Simulation summary

amorphous InGaZnO₄ with 6.9 × 10¹⁴ OH groups/cm², reaction OH* + EtOH → OEt* + H2O (surface group's replacement), 1.16 nm² cell
functional: r²SCAN+rVV10
remark: one patch of a glass that a learned potential made
calculated pre-reaction bandgap of the thin slab with surface states included: 1.87 eV
calculated band gap Eg of the thin slab with surface states at the transition-state geometry: 1.85 eV
calculated E_LUMO − E_HOMO of the thin slab after the step (surface states counted, any volatile product removed): 1.84 eV

bare W(110), reaction CCTBA → CO* + C11H10Co2O5* (dissociative adsorption), 1.13 nm² cell
functional: r²SCAN+rVV10
remark: not checked against measurements; a bond of the adsorbed molecule has already changed
ΔE_ads before reaction (negative if bound): -8.72 eV

subsurface interstitial N under the Si-terminated ZrSi2(021) surface, axes c < a < b, the most weakly bound atom of an adsorbed layer of 9.8 N atoms/nm² (6 per cell), with the others left on the surface, most stable site 2.58 to 5.16 Å deep
functional: rev-vdW-DF2
remark: the layer reconstructs the surface, and other reconstructions may be lower
height of N relative to the top atomic plane of the clean surface: -3.30 Å
r(N–nearest Si): 1.85 Å
r(N–nearest Zr): 2.15 Å
minimum separation between this N and the remaining N adatoms: 3.94 Å
Bader charge on N: -2.05 e

vacuum-separated ZrO₂ (101) slab containing 8 cation planes and constructed from the non-centrosymmetric orthorhombic structure (space group Pca2_1), polar axis c, with 1 H2O taken up on each face per 37 Å² cell
functional: r²SCAN+rVV10
remark: not checked against measurements; it may have no barrier to the lower form; only metastable
(d_7,8 − d_bulk)/d_bulk for cation planes numbered from the +P face: -7.1 %